Computed values

PBEsol gives AlCuNiSr [R3m, #160] an electronic DOS in a window of about ±0.2 eV centered on the Fermi energy of 0.546 states/eV per atom, a Fermi velocity averaged over the Fermi surface of 5.516 10⁵ m/s, an arithmetic mean of the Voigt and Reuss shear moduli of 30.36 GPa, a VRH Young's modulus of 78.62 GPa, a c11 of 148.2 GPa and a c12 of 59.24 GPa. PBEsol gives NbV2Fe3Ir3Ni3 [P-1] (remark: doubtful) a heat of formation of -0.32 eV atom⁻¹.